GaHf3MnSb2Zr2 (Amm2, #38); DFT (PBEsol); density ρ 9.774 g/cm^3; mean nearest-neighbour distance 2.781 Å; lattice parameter along the a axis 3.828 Å; length of lattice vector b 13.00 Å; unit-cell edge length c 7.418 Å; Zr–neighbour distance averaged over the 11 closest atoms 3.132 Å
ordered ZrRhSb0.5As0.5 (P-4m2, #115); hybrid DFT (HSE06); modulus of rigidity (Hill average) 70.95 GPa; polycrystalline Young's modulus (Hill) 185.3 GPa; energy relative to the composition-weighted average of ZrRhSb and ZrRhAs in their F-43m forms 23.62 meV atom⁻¹; Voigt-Reuss-Hill Poisson ratio ν_VRH 0.306; aggregate compressional wave velocity VP 5.524 km/s; isotropic aggregate VS 2.921 km/s
(110)-oriented In2O7Ti2 surface (C2/m, #12), slab thickness = 10.4 Å; WC (remark: doubtful: it includes the strain energy of another functional's geometry); surface energy γ 1.04 J m-2
Ba6Ni5O15 (R32, #155); CAM-B3LYP; calculated largest gap near EF 5.591 eV; calculated energy gap between occupied and unoccupied states 5.591 eV; max. atomic spin moment ms 1.697 μ_B
Al3La3Si (Imm2, #44); HSE12+SOC; calculated band gap Eg 0.00 eV
(101)-oriented MnNb2Ta2 surface (I4/mmm, #139), slab thickness = 12.4 Å; DFT (r2SCAN); density of states within about 0.2 eV of the Fermi energy 0.860 states/eV per atom
BiHf2NaO6 (R3, #146), P_O defect (2-fold site), substituted fraction x = 1/18; MACE-MPA-0+D3(BJ) (machine-learned potential); energy of substitution 5.73 eV
(010)-oriented MoNbP3Ta surface (Amm2, #38), slab thickness = 4.9 Å; DFT (PBEsol) (remark: doubtful: the cells may differ in a second way, such as a distortion that only some of them made, so their differences needn't come from the stated change); surface energy γ 2.54 J m-2
TaMo3Se8 (Pm), Bi substituting for Mo (site 3 of 3), 1 in 6; HSEsol; density of states within about 0.4 eV of the Fermi energy 0.247 states/eV per atom
Ta2Mo (P-3m1); MACE-MPA-0 (machine-learned potential); lowest q = 0 optical phonon frequency ν_opt (minus sign if imaginary) 116.4 cm-1
(110)-oriented FeRu2Ta surface (Fm-3m, #225), slab thickness = 8.6 Å; PET-OMat-S (machine-learned potential); surface energy γ 2.39 J m-2
Hf3MnN (Cmcm, #63); DFT (r2SCAN); K0 185 GPa
ordered In0.75Ga0.25As (Amm2, #38), B_Ga defect, substituted fraction x = 1/4; r2SCAN+D3(BJ)-ATM; energy of substitution 2.13 eV
Ba2S3Sr (Immm, #71); HSEsol+SOC; calculated band gap Eg 3.03 eV
N3Y4Zn (P63/mmc, #194); r2SCAN+D3(BJ); density of states within about 0.4 eV of the Fermi energy 0.394 states/eV per atom
ordered RhAsTe0.25Se0.75 (R3, #146); DFT (PBEsol); effective mass of electrons 0.45 m_0